Simulation summary

1. RbK2I3 [Immm]: PBEsol (remark: without LO-TO splitting) maximum zone-center phonon frequency (no LO-TO splitting) 108 1/cm